Computed values

When InAl4N2P3 in R3m is calculated with SevenNet-0 (machine-learned potential), the lowest optical phonon at the zone centre (negative if imaginary) is 49.03 cm⁻¹. When tetragonal Ti-Fe-Sn compound TiFe₂Sn in P4/mmm, #123 (using the TiFe₂Al cell parameters) is calculated with DFT-PBEsol, the net moment is 0.00 μB per atom. When trigonal VMo₃Se₆Te₂ in P3m1, #156 is calculated with r²SCAN+D3(BJ), the net moment is 0.08 μB per atom. We ran MACE-MPA-0 (machine-learned potential) on GaAl3P3Sb in R3m and found that its bulk modulus is 82 GPa.